Calculations on Sr2Ni3RuGe4 (C222) with r2SCAN meta-GGA (remark: doubtful: the cell and its end members may not have kept one structure) yield an energy of mixing from SrRu2Ge2 and SrNi2Ge2 in the I4/mmm structure of -6.576 meV/atom.
With HSE06 hybrid DFT, we obtain for Sr2NiRu3Ge4 (C222) (remark: doubtful: the cell and its end members may not have kept one structure) an energy of mixing from SrRu2Ge2 and SrNi2Ge2 in the I4/mmm structure of -7.249 meV/atom.